First-principles data

With rev-vdW-DF2, we obtain for a 5-layer-thick WS2 film stacked AbA-BaB-AcA-CbC-BcB (bottom-up stacking notation, uppercase anions) (remark: not checked against measurements) an out-of-plane distance between the interfacial atomic planes of layers 1 and 2 from the bottom of 3.056 Å, an out-of-plane distance between the interfacial atomic planes of layers 2 and 3 from the bottom of 3.050 Å, an out-of-plane distance between the interfacial atomic planes of layers 3 and 4 from the bottom of 3.050 Å and an out-of-plane distance between the interfacial atomic planes of layers 4 and 5 from the bottom of 3.056 Å.

With r²SCAN+rVV10, we obtain for a 5-layer stack of MoS2 in AbA CaC AcA BaB AbA stacking (bottom-up stacking notation, uppercase anions) an out-of-plane distance between the interfacial atomic planes of layers 1 and 2 from the bottom of 3.099 Å, an out-of-plane distance between the interfacial atomic planes of layers 2 and 3 from the bottom of 3.110 Å, an out-of-plane distance between the interfacial atomic planes of layers 3 and 4 from the bottom of 3.089 Å and an out-of-plane distance between the interfacial atomic planes of layers 4 and 5 from the bottom of 3.119 Å.

Calculations on a 5-layer stack of WSe2 in AbA BcB CaC BcB AbA stacking (bottom-up stacking notation, uppercase anions) with optB86b-vdW (remark: not checked against measurements) yield an out-of-plane distance between the interfacial atomic planes of layers 1 and 2 from the bottom of 3.197 Å, an out-of-plane distance between the interfacial atomic planes of layers 2 and 3 from the bottom of 3.196 Å, an out-of-plane distance between the interfacial atomic planes of layers 3 and 4 from the bottom of 3.196 Å and an out-of-plane distance between the interfacial atomic planes of layers 4 and 5 from the bottom of 3.197 Å.